Calculated properties

Within rev-vdW-DF2, the band of the symmetric C-H stretch of CH2 bonded to C and N (2 modes per cell) at the reacting site after the step O-H* + SiMe3(NEt2) → O-SiMe2(NEt2)* + CH4 on amorphous SiO$_{2}$ slab bearing 4.1 OH per square nanometer of surface (1.5 nm² supercell) (remark: one small patch, and a learned potential made the glass; the product may have lower forms) is found to have a mean bond length ⟨r⟩ of the stretching bonds of 1.106 Å.